compound & space group & system & functional & remark & result \\
\hline
diamond(100)-(2×1), with one H on each dimer atom & - & surface C atom (bonded to 4 C; 1.8 Å below the surface's top heavy atom; one of 8 alike) & r²SCAN+rVV10 & - & shortest bond length C-C 1.52 Å; longest bond length C-C 1.54 Å \\
regular Si-O bond near the interface of SiO2 on Si0.75Ge0.25(001) strained to Si & - & 0.6 Å into the Si0.75Ge0.25 from interface 1, total charge 0, reaction: Si-O + H2 → Si-H + H-O & DFT (r2SCAN) & one path at one site in one model; the reactants have a lower arrangement; not checked against measurements & energy of the initial state relative to the neutral site alone and H2 in the gas 0.23 eV \\
the reaction N2* → 2 N* on Ir(211) & - & - & harmonic transition-state theory on RPBE//rev-vdW-DF2 & a much lower path may exist & log10 of the forward rate constant in s⁻¹ (200 °C) -9.5; log10 of the forward rate constant in s⁻¹ (300 °C) -5.9; log10 of the forward rate constant in s⁻¹ (400 °C) -3.3; log10 of the backward rate constant in s⁻¹ (300 °C, per site at unit coverages) -5.5; log10 of the reaction probability per collision from the gas (300 °C) -16.1 \\
4H-silicon carbide & P6₃mc & boron–vacancy defect pair (B(Si)–Vac(Si)), hexagonal–hexagonal Si site pair, spin magnetic moment 3 μB at charge -2 and 2 μB at charge -3, in a higher-lying local minimum at charge -3 & r²SCAN + one-dimensional multiphonon theory with HSE06 coupling & the spin is unsure; the pair isn't bound at some charges; such values missed their lab check badly, and real capture can be far faster & direct multiphonon capture cross-section at 300 K (electron capture at charge -2) 1.3e-19 cm² \\
Se-substitutional Ni in freestanding ML 2H-MoSe₂ & - & - & r²SCAN+rVV10 & such values missed their lab check & transition level above valence band (-1/-2) 2.28 eV; transition level below conduction band (-1/-2) -0.71 eV; transition level relative to the vacuum level (-1/-2) -3.30 eV \\
Al₀.₇₅Sc₀.₂₅N with 16.7% cation-site La doping in the layered-hexagonal (h-BN-type) phase, layers held planar & - & Al₂₈Sc₁₂La₈N₄₈ SQS supercell, one configuration, coherent with wurtzite (0001) at +1% biaxial strain & DFT (LDA) & not checked against measurements & energy relative to the wurtzite film 228.0 meV per formula unit \\
second intermediate in the aqueous cleavage of the Si-O bond of Si(CH2Cl)(OH)2-OSiH3 (a cluster model of a low-k film or a silane's monolayer) by HF with H3O⁺ & - & 3 further explicit waters, etchant at 1 mol/L, its parts already together, associative path; at this point: adduct & B3LYP-D4/C-PCM & - & Si-O distance (bond to the leaving group) 1.884 Å; Si-F distance (new bond) 1.686 Å; angle between the new bond and the bond to the leaving group 173 degrees \\
SnCl₄ on clean Si(100)-p(2×2) with buckled dimers & - & coverage 0.85 per nm², reacted: split into SnCl2 (on Si) and 2 × Cl (on Si), 2 Sn-Cl bonds opened & rev-vdW-DF2//r²SCAN+rVV10 & the same calculation in r2SCAN+rVV10 missed its lab check; other products may be lower & reactive adsorption energy from the gas (negative if exothermic) -5.17 eV \\
H₂O₂ + Si(OH)₃(CH₂SiH₃) → H₂O + Si(OH)₃(OCH₂SiH₃) (in water) & - & un-ionized molecules at 1 M in pure water, without explicit solvation & DLPNO-CCSD(T)/CBS//B3LYP-D4 plus ωB97M-V/SMD solvation & checked against only a few measurements & Gibbs energy of reaction at 25 °C -315.1 kJ/mol \\
P21/c HfO₂ with 6.25% of the cations replaced by La and 6.25% by Nb & - & zero external stress, random alloy modelled by one Hf₂₈La₂Nb₂O₆₄ SQS & r²SCAN+rVV10 & - & mean static permittivity (at fixed strain) 19.3; lowest principal static permittivity (at fixed strain) 15.5; middle principal static permittivity (at fixed strain) 20.4; highest principal static permittivity (at fixed strain) 22.1 \\
the gas-phase oxidative addition Ir(acac)(cod) + SiH4 → IrH(SiH3)(acac)(cod) & - & acac: acetylacetonate, cod: 1,5-cyclooctadiene & PW6B95-D3(BJ)//ωB97X-D3(BJ) & the same calculation in ωB97M-V missed its lab check on transition metals' reaction enthalpies & reaction enthalpy at 298 K -27.4 kJ/mol \\
gas-phase dissociation InH(OtBu)⁺ → In(OtBu) + H⁺ & - & - & ωB97M-V//ωB97X-D3(BJ) & not checked against measurements & dissociation energy at 0 K 7.72 eV \\
bare Ru(0001) vs. a-TiO₂ (4.1 OH/nm²) & - & initial uptake of bis(ethylcyclopentadienyl)ruthenium after the inhibitor acetylacetone (enol) (100 Pa; a full layer wherever it stays), under 10 Pa of precursor & transition-state theory on optB88-vdW//r²SCAN+rVV10 (no better than guessing on published processes) & r2SCAN+rVV10 missed its lab check on sticking probabilities; first steps on ideal surfaces, not a film's selectivity; one patch of a glass that a learned potential made; the limits are for a further step that takes 1 s or no time; this approach missed its lab check on selectivity; uptake on Ru(0001) is rough & lower limit of log10 of the uptake rate on Ru(0001) over that on TiO2 (150 °C) -2.8; upper limit of log10 of the uptake rate on Ru(0001) over that on TiO2 (150 °C) 20.6 \\
Mo(110) with a terrace O coverage of 3.6 nm⁻² & - & etch step *MoO + *O → MoO2(g) (the Mo is an adatom, and takes O from the terrace), lateral cell area of 1.12 nm² & r²SCAN+rVV10 & - & zero-point correction to the activation barrier -0.02 eV \\
S substituting for Co at the coincidence interface of Si-terminated CoSi2(111) with N-terminated wurtzite AlN(000-1) & - & substituting on the most compressed Co site, one solute atom per 1.10 nm², matched at 9:13 surface cells, rotated by 13.9°, AlN strained by 0.7% and 0.7% & DFT (r2SCAN) & not checked against measurements; an idealized interface, with no sites tried inside the AlN & segregation energy from a substitutional site in bulk CoSi2 (negative if bound) 0.57 eV \\
free pair of neutral yttrium and osmium atoms & - & lowest electronic state found, head-on collision, vs. center-of-mass energy & scalar-relativistic Hartree-Fock & not checked against measurements & distance of closest approach (at 300 eV) 0.946 Å; distance of closest approach (at 1000 eV) 0.708 Å; distance of closest approach (at 3000 eV) 0.520 Å \\
magnesium oxide & Fm-3m & shear plane (111), shear direction [-1-12], remaining stresses zero & DFT (r2SCAN) & - & distance between the Mg-O neighbours that the load stretches most (at 0% shear strain) 2.098 Å; distance between the Mg-O neighbours that the load stretches most (at 1.4% shear strain) 2.113 Å; distance between the Mg-O neighbours that the load stretches most (at 3.5% shear strain) 2.138 Å; distance between the Mg-O neighbours that the load stretches most (at 7% shear strain) 2.181 Å; distance between the Mg-O neighbours that the load stretches most (at 10.5% shear strain) 2.227 Å; distance between the Mg-O neighbours that the load stretches most (at 14% shear strain) 2.276 Å \\
La₃Pd₄Zn₄ & Immm & r²SCAN geometry, a < b < c setting & LAK & - & product ρλ of resistivity and mean free path (constant mean free path, along a) 12.9 ×10⁻¹⁶ Ω m²; product ρλ of resistivity and mean free path (constant mean free path, along b) 19.5 ×10⁻¹⁶ Ω m²; product ρλ of resistivity and mean free path (constant mean free path, along c) 26.9 ×10⁻¹⁶ Ω m²; product ρλ of resistivity and mean free path (constant mean free path, from the conductivity's mean over directions) 18.1 ×10⁻¹⁶ Ω m² \\
the gas-phase dissociative ionization e⁻ + Ta(NtBu)(NEt2) → Ta(NEt2) + NtBu⁺ (rearranged) + 2 e⁻ & - & - & PBE0-D3(BJ)//ωB97X-D3(BJ) & not checked against measurements & thermochemical threshold energy at 0 K 11.77 eV \\
SiGe (F-43m) with P on 3.7% of the Si sites (8.7×10²⁰ cm⁻³) & - & ordered alloy, periodic array of neutral dopants, at the undoped r2SCAN lattice, no spin-orbit coupling & TASK on r²SCAN geometries & the same calculation in HSE06 missed its lab check & optical effective mass (undoped host with as many electrons in rigid bands) 0.362 m_e; unscreened plasma energy (undoped host with as many electrons in rigid bands) 1.82 eV \\
the gas-phase dissociative ionization e⁻ + TaCl2(NH2) → TaCl(NH2)⁺ + Cl + 2 e⁻ & - & - & PBE0-D3(BJ)//ωB97X-D3(BJ) & not checked against measurements; a ground state's spin is unsure & thermochemical threshold energy at 0 K 11.96 eV \\
dissociation of ZnCl₂(CO) into ZnCl(CO) and Cl in the gas phase & - & - & CCSD(T)//ωB97X-D3(BJ) & not checked against measurements; a ligand is only loosely held, with no true bond & bond dissociation energy at 0 K 4.57 eV \\
InAl7N8 & Cm & C on In's site, an ordered alloy, with the pure elements as reservoirs & rev-vdW-DF2 with HSE06 band edges & not checked against measurements & formation energy with Fermi level in mid gap 1.89 eV; most stable charge with Fermi level in mid gap 1 e \\
monoclinic HfO2 & P21/c & vacancy of Hf, charge -4 & DFT (r2SCAN) & such values missed their lab check & initial-state O 1s binding-energy shift from the perfect crystal (one atom 2.1 Å from the defect's centre) -1.68 eV; initial-state O 1s binding-energy shift from the perfect crystal (one atom 2.2 Å from the defect's centre) -1.62 eV; initial-state O 1s binding-energy shift from the perfect crystal (one atom 2.3 Å from the defect's centre) -1.50 eV; initial-state O 1s binding-energy shift from the perfect crystal (one atom 2.4 Å from the defect's centre, the lower in value of 2 sorts there) -1.49 eV; initial-state O 1s binding-energy shift from the perfect crystal (one atom 2.4 Å from the defect's centre, the higher in value of 2 sorts there) -1.33 eV; initial-state O 1s binding-energy shift from the perfect crystal (mean over 2 atoms 2.5 Å from the defect's centre) -1.50 eV \\
amorphous MgSiO3 & - & reaction Si-O + HF → Si-F + H-O of one molecule with one Si-O bond, at one 1.61 Å bond picked as typical, with the attacked Si bonded to 4 O, and the leaving O to 2 Si and 1 Mg at angles of 126° and 130° to the bond & r²SCAN on r²SCAN+rVV10 geometries & not checked against measurements; a learned potential made the glass; other bonds change too; the search is unsure in glasses with a metal & energy of the molecule beside the bond before it reacts (relative to the free gas and the empty glass) -0.07 eV \\
an adatom of Al on free-standing monolayer 2H-WSe2 & - & - & r²SCAN+rVV10 & such values missed their lab check & transition level above valence band (+1/0) 1.27 eV; transition level below conduction band (+1/0) 0.43 eV; transition level relative to the vacuum level (+1/0) -4.08 eV; transition level above valence band (0/-1) 1.96 eV; transition level below conduction band (0/-1) -0.26 eV; transition level relative to the vacuum level (0/-1) -3.38 eV \\
Ir/Ti/Ir via interface, fcc Ir(111) on both sides, with 2 atomic planes of hcp Ti(0001) & - & bottom layer first, near-coincidence cell with 16, 13 and 16 surface unit cells, strain no more than 1.8%, twist angles between neighbouring crystals' close-packed directions θ_1 = 14°, θ_2 = 14°, parallel lead orientations (no twin) & DFT (PBEsol) & the same calculation in r2SCAN missed its lab check; an idealized interface; a layer is distorted or partly rebuilt; a lower structure may exist & work of adhesion (between the lower Ir and the Ti) 5.58 J/m²; work of adhesion (between the Ti and the upper Ir) 5.69 J/m² \\
BaCu₂Sb₂ & P4/nmm & r2SCAN-optimized geometry & HSE06 + Boltzmann transport with a constant mean free path & not checked against measurements & transverse orbital magnetoresistance Δρ/ρ (averaged over three axes, with field times mean free path at 100 T nm) 3.0 %; transverse orbital magnetoresistance Δρ/ρ (averaged over three axes, with field times mean free path at 1000 T nm) 78 %; longitudinal orbital magnetoresistance Δρ/ρ (averaged over three axes, with field times mean free path at 100 T nm) 0.73 %; longitudinal orbital magnetoresistance Δρ/ρ (averaged over three axes, with field times mean free path at 1000 T nm) 11 % \\
first transition state in the aqueous cleavage of the In-As bond of In(OH)2(H2O)-AsH2 (a cluster model of InAs) by acid hydrolysis with H3O⁺ & - & 3 further explicit waters, etchant at 1 mol/L, hydrolysis; at this point: 3 H transfers & ωB97M-V/SMD//B3LYP-D4 & - & In-As Wiberg bond order (bond to the leaving group) 0.82; intrinsic atomic orbital charge on the central In 1.43 e; intrinsic atomic orbital charge on the leaving As 0.13 e \\
free pair of neutral rhodium and silver atoms & - & lowest electronic state found, head-on collision, vs. center-of-mass energy & scalar-relativistic ωB97M-V & not checked against measurements & distance of closest approach (at 1 eV) 2.008 Å; distance of closest approach (at 3 eV) 1.895 Å; distance of closest approach (at 10 eV) 1.687 Å; distance of closest approach (at 30 eV) 1.450 Å; distance of closest approach (at 100 eV) 1.176 Å; distance of closest approach (at 300 eV) 0.929 Å \\
free pair of neutral neon and rhenium atoms & - & lowest state found, referenced to the free atoms & scalar-relativistic CCSD(T) & not checked against measurements; lacks spin-orbit coupling, which matters here & interaction energy (2.6 Å apart) 0.329 eV; interaction energy (2.8 Å apart) 0.180 eV; interaction energy (3 Å apart) 0.093 eV; interaction energy (3.25 Å apart) 0.035 eV \\
polar o-HfO₂ with 6.25% of the cations replaced by Pb and 3.12% of the O sites left vacant as compensation & - & zero stress, single Hf₃₀Pb₂O₆₂ SQS, homogeneous polarization switching via the tetragonal phase & DFT (LDA) & not checked against measurements; the tetragonal structure is distorted & switching barrier 91.4 meV per formula unit; energy of the reversed state relative to the start, with the dopants left in place 83.2 meV per formula unit; spontaneous polarization (half the charge switched along c) 45.8 μC/cm² \\